According to MACE-MPA-0 (machine-learned potential), TiVNiSi3 [Amm2] has a volume per atom of 12.7 Å³ per atom.
According to GGA-PBEsol, the manganese ruthenium arsenide MnRu2As [No. 123] (magnetic configuration: parallel) has a volume per atom of 13.3 Å³ per atom.